[GW (G0W0 from r2SCAN)] coesite (silicon dioxide), +1% biaxial strain in the (100) plane: photon energy at which the absorption coefficient reaches 10 μm⁻¹ = 10.58 eV, reflectance at 589 nm = 4.051 %, index of refraction at 589 nm = 1.504, absorption index k at 589 nm = 0.000, index of refraction at 193 nm = 1.575, absorption index k at 193 nm = 0.000; vs experiment: unstrained SiO2 (coesite, C2/c): refractive index = 1.6 (at 589 nm)
[HSE] SrCa4MgSe6 (C2/m, no. 12): photon energy at which the absorption coefficient reaches 10 μm⁻¹ = 4.159 eV, reflectance at 589 nm = 16.13 %, index of refraction at 589 nm = 2.342, absorption index k at 589 nm = 0.000, index of refraction at 193 nm = 2.591, absorption index k at 193 nm = 1.632
[MVS] Mg2Hg2Se3S (Pm, no. 6): photon energy at which the absorption coefficient reaches 10 μm⁻¹ = 3.014 eV, reflectance at 589 nm = 19.70 %, index of refraction at 589 nm = 2.589, absorption index k at 589 nm = 0.130, index of refraction at 193 nm = 2.437, absorption index k at 193 nm = 1.350
[DD-RSH-CAM] AgH4WNO4 (I-4, no. 82): photon energy at which the absorption coefficient reaches 10 μm⁻¹ = 8.177 eV, reflectance at 589 nm = 5.671 %, index of refraction at 589 nm = 1.625, absorption index k at 589 nm = 0.000, index of refraction at 193 nm = 1.791, absorption index k at 193 nm = 0.000
[HSE] AuVO3 (R-3): photon energy at which the absorption coefficient reaches 10 μm⁻¹ = 2.526 eV, reflectance at 589 nm = 24.82 %, index of refraction at 589 nm = 2.981, absorption index k at 589 nm = 0.106, index of refraction at 193 nm = 1.887, absorption index k at 193 nm = 1.430
[GGA-PBEsol] Sr2MgAsPO8 (R3m): photon energy at which the absorption coefficient reaches 10 μm⁻¹ = 5.248 eV, reflectance at 589 nm = 9.770 %, index of refraction at 589 nm = 1.909, absorption index k at 589 nm = 0.000, index of refraction at 193 nm = 2.354, absorption index k at 193 nm = 0.494
[r²SCAN] Mg2PbZnSe4 (Pm, no. 6): photon energy at which the absorption coefficient reaches 10 μm⁻¹ = 2.527 eV, reflectance at 589 nm = 25.80 %, index of refraction at 589 nm = 3.062, absorption index k at 589 nm = 0.084, index of refraction at 193 nm = 1.922, absorption index k at 193 nm = 1.703
[HSE] LaCuS2 (P63/mmc, no. 194): photon energy at which the absorption coefficient reaches 10 μm⁻¹ = 3.895 eV, reflectance at 589 nm = 14.36 %, index of refraction at 589 nm = 2.220, absorption index k at 589 nm = 0.000, index of refraction at 193 nm = 2.200, absorption index k at 193 nm = 1.363
[evGW0@r2SCAN] RbScGaF7 (Amm2, no. 38): photon energy at which the absorption coefficient reaches 10 μm⁻¹ = 10.67 eV, reflectance at 589 nm = 3.083 %, index of refraction at 589 nm = 1.426, absorption index k at 589 nm = 0.000, index of refraction at 193 nm = 1.484, absorption index k at 193 nm = 0.000
[DFT-LDA] KNaLiAg3P2 (R3m): photon energy at which the absorption coefficient reaches 10 μm⁻¹ = 1.197 eV, index of refraction at 589 nm = 3.608, index of refraction at 193 nm = 0.992, absorption index k at 193 nm = 1.337
[r²SCAN] pyrite-type GeN2: photon energy at which the absorption coefficient reaches 10 μm⁻¹ = 3.971 eV, reflectance at 589 nm = 20.40 %, index of refraction at 589 nm = 2.648, absorption index k at 589 nm = 0.000, index of refraction at 193 nm = 3.293, absorption index k at 193 nm = 1.514
[PBEsol0] Bi2Te3 (bismuth(III) telluride) (P21/m, no. 11): photon energy at which the absorption coefficient reaches 10 μm⁻¹ = 2.162 eV, reflectance at 589 nm = 50.10 %, index of refraction at 589 nm = 5.839, absorption index k at 589 nm = 0.185, index of refraction at 193 nm = 0.762, absorption index k at 193 nm = 1.438; vs experiment: Bi2Te3 (R-3m): refractive index = 9 (at 15000 nm)
[GGA-PBEsol] Cs6OSe2 (P-3m1), at 0.5 GPa: photon energy at which the absorption coefficient reaches 10 μm⁻¹ = 2.666 eV, reflectance at 589 nm = 19.42 %, index of refraction at 589 nm = 2.575, absorption index k at 589 nm = 0.014, index of refraction at 193 nm = 1.495, absorption index k at 193 nm = 0.836
[GGA-PBEsol] LaYTa2O8 (P2, no. 3): photon energy at which the absorption coefficient reaches 10 μm⁻¹ = 4.479 eV, reflectance at 589 nm = 15.98 %, index of refraction at 589 nm = 2.332, absorption index k at 589 nm = 0.000, index of refraction at 193 nm = 2.434, absorption index k at 193 nm = 1.151
[r²SCAN] CdHg3Zn3Se7 (R3m, no. 160): photon energy at which the absorption coefficient reaches 10 μm⁻¹ = 2.115 eV, reflectance at 589 nm = 26.14 %, index of refraction at 589 nm = 3.013, absorption index k at 589 nm = 0.462, index of refraction at 193 nm = 1.774, absorption index k at 193 nm = 1.705
[r²SCAN] Mg3BN3 (magnesium boronitride) (P4/mmm, no. 123), +2% biaxial strain in the (001) plane, other dimensions held: photon energy at which the absorption coefficient reaches 10 μm⁻¹ = 3.827 eV, reflectance at 589 nm = 14.30 %, index of refraction at 589 nm = 2.205, absorption index k at 589 nm = 0.139, index of refraction at 193 nm = 2.324, absorption index k at 193 nm = 0.818
[r2SCAN+D3(BJ)] YInCl6 (C2/m, no. 12): photon energy at which the absorption coefficient reaches 10 μm⁻¹ = 4.706 eV, reflectance at 589 nm = 9.012 %, index of refraction at 589 nm = 1.858, absorption index k at 589 nm = 0.000, index of refraction at 193 nm = 2.298, absorption index k at 193 nm = 0.714
[GW (G0W0 from PBEsol)] CuSbS2 (Pnma), at 3 GPa: photon energy at which the absorption coefficient reaches 10 μm⁻¹ = 2.002 eV, reflectance at 589 nm = 43.24 %, index of refraction at 589 nm = 4.728, absorption index k at 589 nm = 0.715, index of refraction at 193 nm = 1.948, absorption index k at 193 nm = 2.150
[MN12-SX] RaPtCl6 (R-3m), +0.75% biaxial strain in the (0001) plane: photon energy at which the absorption coefficient reaches 10 μm⁻¹ = 3.961 eV, reflectance at 589 nm = 12.24 %, index of refraction at 589 nm = 2.076, absorption index k at 589 nm = 0.000, index of refraction at 193 nm = 1.705, absorption index k at 193 nm = 1.046
[GGA-PBEsol] ZnPtO3 (Cmmm, no. 65): photon energy at which the absorption coefficient reaches 10 μm⁻¹ = 2.196 eV, reflectance at 589 nm = 28.94 %, index of refraction at 589 nm = 3.269, absorption index k at 589 nm = 0.420, index of refraction at 193 nm = 1.785, absorption index k at 193 nm = 1.668
[HSE] SrCa3Po4 (Pm-3m, no. 221), +1.5% biaxial strain in the (110) plane, other dimensions held: photon energy at which the absorption coefficient reaches 10 μm⁻¹ = 3.213 eV, reflectance at 589 nm = 22.60 %, index of refraction at 589 nm = 2.812, absorption index k at 589 nm = 0.004, index of refraction at 193 nm = 1.839, absorption index k at 193 nm = 2.260
[GGA-PBEsol] BeCd3Se2Te2 (Pmm2, no. 25), on the lattice of BeHg3Se2Te2: photon energy at which the absorption coefficient reaches 10 μm⁻¹ = 2.106 eV, reflectance at 589 nm = 29.04 %, index of refraction at 589 nm = 3.264, absorption index k at 589 nm = 0.468, index of refraction at 193 nm = 1.606, absorption index k at 193 nm = 2.147
[DD-r2SCANH] NaZrPO5 (C2/c, no. 15), +3.6% biaxial strain in the (001) plane: photon energy at which the absorption coefficient reaches 10 μm⁻¹ = 7.885 eV, reflectance at 589 nm = 5.950 %, index of refraction at 589 nm = 1.645, absorption index k at 589 nm = 0.000, index of refraction at 193 nm = 1.853
[HSE] CdHg2S3 (Cc, no. 9): photon energy at which the absorption coefficient reaches 10 μm⁻¹ = 2.395 eV, reflectance at 589 nm = 21.78 %, index of refraction at 589 nm = 2.692, absorption index k at 589 nm = 0.368, index of refraction at 193 nm = 2.622, absorption index k at 193 nm = 1.034